Simulation summary

We ran revPBE on the (001) surface of K2PdF4 (I4/mmm) (12.8 Å film) and found that its work function is 3.11 eV.